First-principles data

* Al2NbO6Sr in #123: MACE-MPA-0 (machine-learned potential) elastic constant C44 133.7 GPa